Calculated properties

r2SCAN+rVV10 predicts that In₂₆GaP₂₇ (No. 216) has a calculated band gap of 1.07 eV.
r2SCAN predicts that B2 TaRu (No. 221) has a largest atomic moment of 0.51 μB, a magnetisation of 0.20 T, a size of the spin polarisation at Fermi level of 59 % and a lead of parallel spins over the best other order of 4.6 meV per magnetic atom.
HSE06 predicts that diopside (CaMgSi2O6) (C2/c) has a calculated least direct gap of 7.08 eV.
r2SCAN gives 2H-WS2 (P63/mmc) (no spin) a calculated least direct gap of 1.88 eV. In experiments on WS2 (P63/mmc), the smallest direct gap is 2.0 eV (300 K, A exciton transition energy, exciton binding not added).